First-principles data

- La8Ge3Sb3 (space group C2): r2SCAN+rVV10 bulk resistivity times mean free path along the axis where the product is largest 55.3 ×10⁻¹⁶ Ω m², transport spin polarization Pt 31 %